First-principles data

Compound & Case & Theory & Remark & E$_{TS}$ − E(gas-phase reactant) [eV] \\
\hline
H transfer from adsorbed Mo(N(CH$_{3}$)$_{2}$)4 to the surface to form Mo(CH$_{3}$NCH$_{2}$)(N(CH$_{3}$)$_{2}$)3* + H* on Mo(110) already covered with 9.1 C atoms/nm² & surface cell area 1.75 nm² & r2SCAN+rVV10//rev-vdW-DF2 & the same calculation in rev-vdW-DF2 missed its lab check on clean surfaces' barriers; the layer has a lower arrangement that the search missed; the surface itself rearranges; counts from the reactant's rearranged layer; may include a further rebuilding of the surface & -4.19 \\
the reaction Ru(acac)2(CO)2* → Ru(acac)2(CO)* + CO* on Ru(0001) precovered with 7.5 H per nm² & 1.59 nm² cell, acac: acetylacetonate & r2SCAN+rVV10//rev-vdW-DF2 & the same calculation in rev-vdW-DF2 missed its lab check on clean surfaces' barriers; any barrier to entering the layer is left out & -3.06 \\